DFT results

Calculations on CaCuSn2 (Cmcm) with r²SCAN yield a reflectance at 450 nm of 50 %, a reflectance at 550 nm of 52 %, a reflectance at 633 nm of 51 % and a reflectance at 650 nm of 52 %.
Calculations on Pd3SbAs (C2/m) with r²SCAN yield a reflectance at 450 nm of 54 %, a reflectance at 550 nm of 60 %, a reflectance at 633 nm of 64 % and a reflectance at 650 nm of 65 %.
With r²SCAN, we obtain for Ca4GaSnN2 (Amm2) a reflectance at 450 nm of 38 %, a reflectance at 550 nm of 47 %, a reflectance at 633 nm of 48 % and a reflectance at 650 nm of 49 %.
Calculations on PdPtCu2 (R3m) with r²SCAN yield a reflectance at 450 nm of 59 %, a reflectance at 550 nm of 62 %, a reflectance at 633 nm of 66 % and a reflectance at 650 nm of 66 %.
Calculations on ScIrZn (Cmcm) with r²SCAN yield a reflectance at 450 nm of 40 %, a reflectance at 550 nm of 50 %, a reflectance at 633 nm of 55 % and a reflectance at 650 nm of 56 %.
With r²SCAN, we obtain for Ti4NiN2 (Cmcm) a reflectance at 450 nm of 47 %, a reflectance at 550 nm of 48 %, a reflectance at 633 nm of 52 % and a reflectance at 650 nm of 52 %.
With r²SCAN, we obtain for LaPtZn (P-6m2) a reflectance at 450 nm of 47 %, a reflectance at 550 nm of 49 %, a reflectance at 633 nm of 64 % and a reflectance at 650 nm of 66 %.
With r2SCAN+rVV10, we obtain for CaSn3Se4 (Cmmm) a reflectance at 450 nm of 49 %, a reflectance at 550 nm of 47 %, a reflectance at 633 nm of 46 % and a reflectance at 650 nm of 45 %.